First-principles data

formula & symmetry & method & result \\
\hline
KTiZr$_2$O$_6$ & Amm2 & PBEsol & density 3.188 g/cm³; mean distance to the nearest neighbour 2.006 Å; lattice constant a 7.279 Å; lattice constant b 5.894 Å; lattice constant c 8.874 Å; mean distance from Zr to its 4 nearest neighbours 1.982 Å \\
RbKAlGaH8 & P2/m & PBEsol & density 2.662 g/cm³; mean distance to the nearest neighbour 1.902 Å; mean distance from Al to its 6 nearest neighbours 1.764 Å; mean distance from Ga to its 6 nearest neighbours 1.797 Å \\